{"compound": "the gas-phase reaction SiCl3(NiPr2) → SiHCl3 + iPrN=CMe2", "method": "transition-state theory on ωB97M(2)//PBE0-D3(BJ)", "remark": "not checked against measurements", "log10 of the high-pressure-limit rate constant in s⁻¹ at 200 °C": -17.9, "log10 of the high-pressure-limit rate constant in s⁻¹ at 300 °C": -12.4, "log10 of the high-pressure-limit rate constant in s⁻¹ at 400 °C": -8.6}
{"compound": "a-In–Ga–Zn–O with cation ratio In:Ga:Zn = 1:1:4", "system": "Zn atom (neighbours O at 1.94, 1.95, 1.98 and 1.99 Å; nearest metal Zn at 2.81 Å), defect-free, quenched sample 3", "method": "r²SCAN ΔSCF", "remark": "not checked against measurements; a learned potential made the glass", "Zn 2p XPS binding energy shift vs. the mean over Zn atoms in the defect-free film [eV]": -0.06}